Simulation summary

Crystal  Symmetry  Case  Functional  Remark  Result
V_O–Cl complex near the a-HfO2/1L-WS2 interface  -  in the amorphous HfO2, 1.1 Å away from interface 1  HSE06+D3(BJ)  one site in one model; not checked against measurements  binding energy of Cl relative to a free Cl atom (positive if bound), charge state +1 before and after binding 5.19 eV
amorphous oxide of Ga and Zn in the atomic ratio 1:5  -  O atom (bonded to 2 Ga and 1 Zn; 3.01 Å from the defect) at interstitial H (charge -1; as H on metal; nearest metals Zn at 1.6 Å, Ga at 1.7 Å, Ga at 3.1 Å, Zn at 3.2 Å and Zn at 3.4 Å)  r2SCAN  such values missed their lab check; a learned potential made the glass; usually not the lowest form at this charge  ¹⁷O quadrupolar coupling constant C_Q 5.76 MHz; quadrupolar asymmetry parameter η_Q 0.56
amorphous silicon oxycarbide with 9% C and no H (modelled as Si42C10O64)  -  reaction Si-C + HCl → Si-Cl + H-C of one molecule with one Si-C bond, at one 1.88 Å bond picked for a low product, with the attacked Si bonded to 3 O and 1 C, and the leaving C to 4 Si at angles of 108°, 110° and 128° to the bond  rev-vdW-DF2 on r2SCAN+rVV10 geometries  barely checked against measurements; the glass is a bond-switching model; other bonds change too; probably about 0.2 eV too low, to judge by coupled cluster on molecules; the highest of 2 saddles  E(TS) − E(free molecule) − E(empty glass) 2.81 eV; reaction barrier measured from the molecule's most stable state beside the bond 3.24 eV
reaction RuCp2* → Ru(cyclo[CCHCHCHCH])(Cp)* + H* on Ru(10-15) precovered with 8.9 O per nm²  -  1.69 nm² surface supercell  harmonic transition-state theory on r2SCAN+rVV10//rev-vdW-DF2  the same calculation in rev-vdW-DF2 missed its lab check on clean surfaces' barriers; the layer has a lower arrangement that the search missed; the layer rearranges into a higher form than its reference, and a lower one may exist; the search may have missed a lower arrangement of the layer; may be too fast, as any rise to the separated fragments isn't counted  log10 of the reactive sticking coefficient at 300 °C, neglecting site blocking by the layer 0.0
β-silicon nitride  -  (Al_{Si}–Si_{N}) defect complex, charge +1, spin 1/2, on the N site with 3 Si at a mean 1.73 Å, about C1 symmetry, nucleus: N with 3 Si at 1.72 to 1.73 Å, 3.09 Å from the atom with the most spin  HSE06  this charge is never the stable one  smallest-magnitude principal value of the ¹⁴N hyperfine tensor 8.46 MHz; intermediate-magnitude principal value of the ¹⁴N hyperfine tensor 8.58 MHz; largest-magnitude principal value of the ¹⁴N hyperfine tensor 15.0 MHz; core contribution to A_iso(¹⁴N) -1.96 MHz
amorphous oxide of Ga and Zn in the atomic ratio 1:2  -  H atom (of a hydroxyl; nearest O at 0.969 and 2.35 Å; its O has Zn at 1.94 Å (which has 4 O), Zn at 2.05 Å (4 O), Zn at 2.25 Å (3 O)) at interstitial H (charge -1; as a hydroxyl; nearest metals Zn at 2.3 Å, Zn at 2.4 Å, Zn at 2.4 Å, Zn at 2.7 Å and Ga at 2.9 Å)  LAK on r2SCAN geometries  such values missed their lab check, which had only other elements; a learned potential made the glass; it may ionize in a larger cell; metals trap two of the electrons, and in HSE06 such forms are almost never as stable as charge +1; includes a lasting rearrangement of the glass  nuclear quadrupole coupling constant C_Q of ²H 0.291 MHz; quadrupolar asymmetry parameter η_Q 0.05
prereaction complex for the ligand exchange Mo(CH2CHCH2)4(g) + Zn(C2H5)2(g) → Mo(CH2CHCH2)3(C2H5)(g) + Zn(CH2CHCH2)(C2H5)(g)  -  spin-zero state  ωB97X-D3(BJ)  -  S − ΣS(free reactants) at 298 K, 1 bar -165.9 J/(mol K); Σq_Hirshfeld (atoms of reactant 1) 0.06 e
reaction Rh(EtCp)(chd)* → Rh(EtCp)* + chd* on Rh(211) precovered with 7.9 O per nm²  -  1.78 nm² cell, chd: 1,3-cyclohexadiene  optB88-vdW//rev-vdW-DF2  the same calculation in rev-vdW-DF2 missed its lab check on clean surfaces' barriers; the layer rearranges into a higher form than its reference, and a lower one may exist  transition-state level on the energy profile, with the gas-phase reactant as zero -1.44 eV
vanadium nitride (VN)  #187  Mn_{N}, rich limits from the elemental reference phases or the onset of spontaneous vacancy formation, neglecting secondary compound phases  PBEsol on r2SCAN geometries  not checked against measurements  dissolution energy of Mn from bulk Mn (V-rich) 4.48 eV; dissolution energy of Mn from bulk Mn (N-rich) 7.23 eV
elementary step Ru(C2H5)Cl3* + H* → RuCl3* + C2H6* on Al/Ru-terminated RuAl(110)  -  -  rev-vdW-DF2  the saddle is only one stage's, and another may be higher; DFT didn't follow the whole path  Ru-C bond length in the transition state (breaking bond) 2.26 Å; C-H bond length in the transition state (forming bond) 1.51 Å; absolute value of the transition-state imaginary frequency, frozen slab 467 cm⁻¹; net adsorbate charge at the transition state from Bader analysis -1.23 e; ZPE correction to E_a,fwd 0.03 eV
surface reaction NH* + O* → OH* + N* on the Si/Ti-terminated Ti5Si3(0001) surface  -  -  rev-vdW-DF2  this method missed its lab check; the program warned about an electronic state; an adsorbed atom has sunk below the surface; a much lower path may exist  activation barrier with respect to the separately adsorbed reactants 3.40 eV
clean InN(000-1) 2x2, In adatom model  -  reaction GeH4(g) → GeH3* + H* (dissociative adsorption; GeH3 goes to the In adatom and H to the N rest atom) at an adatom and the nearest rest atom (bare In and bare N), surface cell area 1.30 nm²  rev-vdW-DF2//r2SCAN+rVV10  not checked against measurements  adsorption energy before reaction (negative if bound) -0.28 eV; reaction energy relative to the separated reactants -2.93 eV
yttrium and tungsten co-doped o-HfO2 (Pbcn), dopant contents 12.5% Y and 6.25% W of cation sites  -  fully relaxed, single Hf26Y4W2O64 SQS  r2SCAN  not checked against measurements  smallest of the three pseudocubic lattice parameters 4.944 Å; intermediate edge length of the pseudocubic cell 5.242 Å; longest pseudocubic lattice constant 5.766 Å
amorphous oxide of In and Zn in the atomic ratio 5:1  -  In atom (bonded to 5 O; 3.69 Å from the defect) at an O vacancy holding two H (charge 0; as two H on metals; the missing O was bonded to 3 In; nearest metals In at 2.0 Å, In at 2.3 Å, In at 2.5 Å, Zn at 2.9 Å and In at 3.4 Å)  r2SCAN  such values missed their lab check, which had only other elements; a learned potential made the glass  ¹¹⁵In NQCC (C_Q) 120 MHz; quadrupolar asymmetry parameter η_Q 0.34
amorphous oxide of In and Ga in the atomic ratio 1:5  -  Ga atom (bonded to 5 O at 1.88 to 2.00 Å) (the lower in coupling of 2 such), sample 5, generated by quenching, no defect introduced  r2SCAN with semicore states  such values missed their lab check; a learned potential made the glass  ⁷¹Ga quadrupole coupling C_Q (eQV_zz/h) 10.8 MHz
Dy-substituted rutile TiO2 with interstitial hydrogen (16-f.u. supercell, 1 Dy_Ti, 1 H_i)  -  lowest-energy configuration found, relaxed to zero stress, space group P1, ideal rutile axes with a ≤ b, single domain at 0 K and constant strain  r2SCAN+rVV10 with PBEsol's Born charges and ε∞  this method missed its lab check; the rutile cell can't hold a distortion that may lower it; seems to include a switch that may be irreversible; the cell is polar, so this may be a frozen ferroelectric's response; undoped rutile TiO2 comes out much too soft  dielectric constant along c between fields of ±1 MV/cm 267; dielectric polarization induced by a c-axis bias of 1 MV/cm of the stiffer polarity 16.64 μC/cm²; stored energy density at 1 MV/cm along c (stiffer field polarity) 7.51 J/cm³; induced polarization at 1 MV/cm in the softer direction along the c axis 30.44 μC/cm²; c-axis energy storage density (ESD) at 1 MV/cm for the softer polarity 11.89 J/cm³